Within transition-state theory on rev-vdW-DF2//r2SCAN+rVV10, the reaction SnH4(g) → SnH3* + H* (dissociative adsorption) at neighbouring atoms of two dimers in one row (bare Si and bare Si) on 2×1-reconstructed clean Si(001) (2.36 nm² supercell) (remark: r2SCAN+rVV10 missed its lab check on barriers; a barrierless path may exist; a state with two lone dangling bonds may have a lower, spin-polarized form) is found to have a log10 r (r in s⁻¹ per free site), from the gas phase at 1 Torr and 1000 °C of 4.3, a log10 of the rate constant in s⁻¹ from the adsorbed state at 400 °C of 11.4, a log10 of the rate constant in s⁻¹ from the adsorbed state at 600 °C of 11.6, a log10 of the rate constant in s⁻¹ from the adsorbed state at 800 °C of 11.6 and a log10 of the rate constant in s⁻¹ from the adsorbed state at 1000 °C of 11.7. Within CCSD(T)//ωB97X-D3(BJ), the gas-phase dissociative electron attachment e⁻ + SbH2(SiMe3) → SbH2⁻ + SiMe3 (remark: not checked against measurements) is found to have a 0 K thermochemical threshold energy of 1.25 eV. an O vacancy with added 2 F near the interface of amorphous HfO2 on amorphous In2O3 (6.5 Å into the amorphous In2O3 from interface 1) was studied in HISS (remark: one site in one model; a lower structure may be missing; not checked against measurements), where its ΔE_pass relative to F2 molecules, EF at mid-gap of a-In2O3 (negative = exothermic) equals -5.35 eV and its passivation reaction energy ΔE (reactants 2 HF, product H2, negative if exothermic), EF at amorphous In2O3 midgap equals 0.73 eV. Within ωB97M-V//ωB97X-D3(BJ), gaseous TaCl2Br (name: bromodichlorotantalum) (remark: a ground state's spin is unsure) is found to have a Ta 5d weight in the hole orbital created by vertical ionization of 75 %, a Br 4p weight in the hole orbital created by vertical ionization of 15 %, a Cl 3p weight in the hole orbital created by vertical ionization of 5 %, a proportion of the orbital losing an electron on vertical ionization that is not described by the free atoms' occupied shells of 5 % and a √⟨r²⟩ of the orbital emptied upon vertical ionization of 1.6 Å. the gas-phase reaction PdBr2 → PdBr + Br was studied in CCSD(T)//PBE0-D3(BJ) (remark: not checked against measurements; a ground state's spin is unsure), where its bond strength as the dissociation enthalpy at T = 298 K equals 190.7 kJ/mol. Within r2SCAN+rVV10, Hf(MeCp)2Me(OMe) adsorbed on amorphous HfO2 with 6.7 OH per nm² (molecularly adsorbed at 0.42 per nm²) (remark: one small patch, and a learned potential made the glass) is found to have a net Bader charge of the adsorbate of 0.02 e and a vacuum level shift upon adsorption of -0.07 eV. Within HSE06+rVV10 on r2SCAN+rVV10 geometries, single W atom on a suspended 1T-PtSe2 monolayer containing a single Pt vacancy (remark: the same calculation in r2SCAN+rVV10 missed its lab check; may not be converged; the atom pulls one of the sheet's from its place; a much deeper state that heals the lattice may be missing) is found to have an adsorption energy at the most stable site, relative to the isolated atom (positive = bound) of 10.84 eV. Within HSE06, Al_Si in zircon-type hafnium silicate (charge 0, spin 1/2, about Cs symmetry, nucleus: Hf with 8 O at 2.05 to 2.29 Å, 2.2 Å from the atom with the most spin) (remark: a lower, rearranged state exists) is found to have a ∫(ρ↑ − ρ↓) dV over the atom's Voronoi cell of -0.009 electrons, a net p-electron spin within the atom's projector augmented-wave sphere of -0.001 electrons and a Nd↑ − Nd↓ in the atom's PAW sphere of -0.009 electrons.